## Ag substituting for Cu at the (101)[010] symmetric tilt grain boundary in θ-CuAl2, substituting for Cu 2.0 Å from the boundary plane, one solute atom per 0.92 nm²
r2SCAN results
remark: not checked against measurements; a lower structure of the clean boundary exists
E_seg vs. substitutional solute in bulk CuAl₂ (E_seg < 0: segregation favored): -0.15 eV

## chlorine-covered germanium (001) 2×1 surface, reaction P(SiH3)3(g) + Cl* → P(SiH3)2* + SiH3Cl(g) (exchange with a surface group; the two bonds swap partners) at a surface Ge atom, A = 2.56 nm² per surface cell
r2SCAN+rVV10 results
remark: not checked against measurements
activation energy from the adsorbed state: 0.64 eV
transition state energy with respect to the isolated reactants: 0.29 eV
Ea,rev (from adsorbed products): 0.75 eV
overall kinetic barrier for reaction and desorption (largest cumulative climb between any state and a later one): 0.64 eV

## quartz (silica) (P3₂21, #154), As dopant on an O site (AsO), total magnetization (μB): 1 for q = 0, 0 for q = -1
DD-r2SCAN results
remark: a lower state was found; such values missed their lab check
classical (Franck-Condon) emission energy for radiative electron capture at charge 0: 2.64 eV
vertical photoionisation energy for electron release from charge state -1: 4.62 eV
vertical transition energy for radiative hole capture, initial charge state -1: 5.96 eV
Franck-Condon photoionization energy for hole release from charge 0: 7.94 eV

## tetragonal (P42/nmc) Hf0.5Zr0.5O2 with Gd on 6.25% of the cation sites and compensating vacancies on 1.56% of the O sites, clamped to the polar phase's (001) plane at 0% biaxial strain, in its own lowest orientation, one quasi-random Hf15Zr15Gd2O63 cell
r2SCAN+rVV10 results
mean Bader charge on Gd atoms: 2.22 e
mean Bader charge on Hf atoms: 2.73 e
mean Bader charge on Zr atoms: 2.69 e
mean Bader charge on O atoms: -1.36 e